First-principles data

* Zn4As2Se (Cmcm): DFT (PBEsol) cell parameter a 6.516 Å, b lattice parameter 11.16 Å, unit cell dimension c 7.969 Å
* H4CoO2Br2 (C2/m), selenium on the bromine site, substitution level 1/6: hybrid DFT (HSE06) (remark: doubtful) calculated maximum gap around the Fermi energy 1.583 eV